Computed values

Formula	Symmetry	Case	Theory	Remark	Result
MnNaSi₂O₆	No. 15	-	PBEsol+DMFT	-	largest lasting moment of a d shell in the paramagnet 3.909 μB; largest instantaneous moment of a d shell 3.981 μB
Al₃Fe₃CuMn	No. 44	-	PBEsol+DMFT	-	largest lasting moment of a d shell in the paramagnet 2.518 μB; largest instantaneous moment of a d shell 2.983 μB
Fe₆YSi₆(101̄1) slab	No. 191	3.7 Å thick	PBEsol+DMFT	-	largest lasting moment of a d shell in the paramagnet 1.711 μB; largest instantaneous moment of a d shell 2.278 μB; mass enhancement of the quasiparticles 3.877
alpha-VSr₂O₄	-	-	PBEsol+DMFT	-	largest lasting moment of a d shell in the paramagnet 0.666 μB; largest instantaneous moment of a d shell 1.575 μB
Ca2CoSi2O7	P-421m	Y substituting for Ca, 1 in 8	PBEsol+DMFT	-	largest lasting moment of a d shell in the paramagnet 2.882 μB; largest instantaneous moment of a d shell 2.904 μB
Fe3Ga2	R-3m	(10-11) surface, 4.2 Å film	PBEsol+DMFT	-	largest lasting moment of a d shell in the paramagnet 2.561 μB; largest instantaneous moment of a d shell 2.748 μB
Al₄CoRu₃	No. 123	neutral vacancy on the ruthenium sublattice (8-fold site), 32 atoms/cell	PBEsol+DMFT	-	largest lasting moment of a d shell in the paramagnet 0.179 μB; largest instantaneous moment of a d shell 1.391 μB
NiIr(1 0 0) slab	No. 141	3.6 Å thick	PBEsol+DMFT	-	largest lasting moment of a d shell in the paramagnet 0.364 μB; largest instantaneous moment of a d shell 1.054 μB; mass enhancement of the quasiparticles 1.695
beta-GaSe	-	nickel replacing gallium, 1 of 16 replaced	PBEsol+DMFT	-	largest lasting moment of a d shell in the paramagnet 0.614 μB; largest instantaneous moment of a d shell 1.053 μB
A15 Mo₃Si	-	-	PBEsol+DMFT	-	largest lasting moment of a d shell in the paramagnet 0.042 μB; largest instantaneous moment of a d shell 1.739 μB; mass enhancement of the quasiparticles 1.095
WC-type NbN	-	cobalt replacing niobium, 1 of 18 replaced	PBEsol+DMFT	-	largest lasting moment of a d shell in the paramagnet 0.083 μB; largest instantaneous moment of a d shell 1.574 μB
Bi2CuO4	P4/ncc	Se substituting for O, 1 in 16	PBEsol+DMFT	not the ground state	largest lasting moment of a d shell in the paramagnet 0.794 μB; largest instantaneous moment of a d shell 0.939 μB
Al₂IrV	No. 225	-	PBEsol+DMFT	-	largest lasting moment of a d shell in the paramagnet 2.683 μB; largest instantaneous moment of a d shell 3.014 μB
Al₆Fe₄ReMn	No. 12	-	PBEsol+DMFT	-	largest lasting moment of a d shell in the paramagnet 2.618 μB; largest instantaneous moment of a d shell 2.960 μB
VCo3	Pm-3m	Hf substituting for V, 25% Hf	PBEsol+DMFT	-	largest lasting moment of a d shell in the paramagnet 0.234 μB; largest instantaneous moment of a d shell 1.845 μB
GaMn₄CuSe₈	No. 119	neutral antisite gallium on the manganese sublattice, 28 atoms/cell	PBEsol+DMFT	-	largest lasting moment of a d shell in the paramagnet 3.979 μB; largest instantaneous moment of a d shell 4.096 μB